Computed values

The point defect K_W in 2H-WSe2 was studied in DD-RSH-CAM, where its minimum K–Se interatomic distance in charge state 0 equals 2.72 Å, its displacement of K from the lattice site in charge state 0 equals 0.31 Å, its minimum K–Se interatomic distance in charge state -1 equals 2.76 Å, its displacement of K from the lattice site in charge state -1 equals 0.09 Å, its minimum K–Se interatomic distance in charge state -2 equals 2.77 Å and its displacement of K from the lattice site in charge state -2 equals 0.04 Å.